First-principles data

Within r2SCAN+rVV10, Fr₃RaPt₂PbSb₃ (space group Pm) is found to have a shear modulus of 9 GPa and a modulus of elasticity of 23 GPa.
Li₂VMo₃N₆ (space group P6₃/mcm) (double counting: following, bands: r2scan, kelvin: 600) was studied in r2SCAN+DMFT at 600 K, where its share of the density of states projected onto magnetic ions at the poorer gap edge in dynamical mean-field theory (0 if there is no gap or a wide band sets it) equals 0.00 %.
Ru₂AgGe (space group P1) was studied in r²SCAN, where its E_hull (compound itself excluded from the hull) equals 69 meV/atom and its DOS(EF) equals 0.46 per eV per atom.
Zr₄Os₈Si₃B (space group Pm3̄m) was studied in r²SCAN, where its ΔHf equals -0.23 eV atom⁻¹.
Within r²SCAN, Na₂NiScO₄ (space group P1̄) is found to have a mean atomic volume of 10.7 Å³/atom.
Within r2SCAN+rVV10, CrSeBr (chromium selenide bromide) (space group F4̄3m) is found to have a mass density of 4.97 g/cm³, an E_hull (compound itself excluded from the hull) of 7 meV/atom and a cohesive energy (E_coh) of 3.59 eV atom⁻¹.
ZnPtCrO₃ (space group P1) was studied in r2SCAN+U, where its net magnetic moment μ equals 0.00 μB per atom.
ZrAs₂O₅ (space group P2/c) was studied in r2SCAN+rVV10, where its mean atomic volume equals 14.0 Å³/atom.
Within r2SCAN+rVV10, LiMo₄Co₅Ge₅ (space group I4̄) is found to have a net magnetic moment μ of 0.00 μB per atom.
MnIrB (space group Amm2) was studied in r²SCAN, where its shear modulus equals 97 GPa and its modulus of elasticity equals 253 GPa.
Within PBEsol+DMFT at 600 K, K₂NiAlO₄ (space group I4̄) (double counting: following, kelvin: 600) is found to have a share of the density of states projected onto magnetic ions at the poorer edge of that gap of 50 %.
Mg₂NbN₃ (space group Cmc2₁) was studied in r²SCAN, where its theoretical VBM–CBM gap equals 3.06 eV.